crystal	space group	system	method	result
monoclinic PtInTe$_4$	P2/m	-	r²SCAN+rVV10	exfoliation energy 32.3 meV/Å²; exfoliation energy without the dispersion term 15.0 meV/Å²
ScGaS3	P3c1	-	r²SCAN+rVV10	exfoliation energy 20.2 meV/Å²
trigonal dibismuth tritelluride	P$\bar{3}$c1	-	r²SCAN+D4	exfoliation energy 11.1 meV/Å²
monoclinic tantalum triselenide	P2$_1$/m	-	r²SCAN+D4	exfoliation energy 19.4 meV/Å²
monoclinic Te$_6$S$_3$O$_{20}$	Pm	-	r²SCAN+D4	exfoliation energy 34.9 meV/Å²; exfoliation energy without the dispersion term 21.6 meV/Å²
tetragonal Cs$_2$TaNiAs$_2$	P$\bar{4}$m2	-	r²SCAN+rVV10	exfoliation energy 18.8 meV/Å²
orthorhombic CoMoTeO$_6$	P2$_1$2$_1$2	-	r²SCAN+U+rVV10	exfoliation energy 34.2 meV/Å²; exfoliation energy without the dispersion term 14.9 meV/Å²
As8Bi14S12SnTc	#156	-	r²SCAN+rVV10	exfoliation energy 18.5 meV/Å²
trigonal indium sesquiselenide	P31m	-	r²SCAN+rVV10	exfoliation energy 30.9 meV/Å²; exfoliation energy without the dispersion term 16.1 meV/Å²
triclinic Mn$_4$H$_{17}$P$_9$O$_{23}$	P1	-	r²SCAN+U+rVV10	exfoliation energy 7.0 meV/Å²
CsZr3Te2	P4/nmm	-	rev-vdW-DF2	exfoliation energy 10.8 meV/Å²
rhombohedral AlSiS$_3$	R$\bar{3}$	-	optB86b-vdW	exfoliation energy 22.9 meV/Å²
Co2Al2Te5	P63/mmc	-	r²SCAN+rVV10	exfoliation energy 15.9 meV/Å²
P15S2	P21/c	-	r²SCAN+rVV10	exfoliation energy 19.2 meV/Å²
tetragonal PbBiCuO$_2$Te	P4/nmm	orbitals: Bi Cu O Pb Te	r²SCAN+rVV10	exfoliation energy 26.4 meV/Å²; share of Bi s at the top of a free layer's filled states 0.00 %; share of Bi p at the top of a free layer's filled states 2 %; share of Cu s at the top of a free layer's filled states 0.00 %; share of Cu d at the top of a free layer's filled states 25 %; share of O s at the top of a free layer's filled states 0.00 %
rhombohedral BaMgPbAs$_2$	R$\bar{3}$m	-	rev-vdW-DF2	exfoliation energy 26.6 meV/Å²
orthorhombic ordered Sn$_{0.5}$Ge$_{0.5}$Te$_{0.5}$Se$_{0.5}$	Pmc2$_1$	-	optB86b-vdW	exfoliation energy 32.8 meV/Å²
Ta6C2NCl6	C2/m	-	r²SCAN+rVV10	exfoliation energy 23.5 meV/Å²
rhombohedral Ge$_7$SbTe$_6$	R$\bar{3}$	-	r²SCAN+rVV10	exfoliation energy 40.1 meV/Å²; exfoliation energy without the dispersion term 25.6 meV/Å²
Ra5Hg3Sb	Cmmm	-	r²SCAN+rVV10	exfoliation energy 37.6 meV/Å²; exfoliation energy without the dispersion term 28.2 meV/Å²
trigonal BiGa$_2$O$_3$F$_3$	P31m	-	r²SCAN+rVV10	exfoliation energy 66.5 meV/Å²
hexagonal Pd$_2$SbTe$_2$	P6$_3$/mmc	-	r²SCAN+rVV10	exfoliation energy 37.8 meV/Å²; exfoliation energy without the dispersion term 16.7 meV/Å²
tetragonal Cs$_4$Ta$_2$Ni$_3$Zn$_2$As$_7$	P$\bar{4}$m2	-	r²SCAN+rVV10	exfoliation energy 11.1 meV/Å²
trigonal LiB$_{24}$N$_{24}$	P$\bar{3}$1m	-	r²SCAN+D4	exfoliation energy 37.0 meV/Å²; exfoliation energy without the dispersion term 20.6 meV/Å²